DFT results

| crystal | space group | system | functional | result |
|---|---|---|---|---|
| YNiGe(201) | Pnma | treated as non-magnetic | r2SCAN | surface energy 1.45 J/m2 |
| Aurivillius-phase Bi2W2O9 | Pbcn | - | r2SCAN+rVV10 | density 8.95 g/cm³; energy above competing phases -5 meV/atom; cohesive energy 5.69 eV/atom |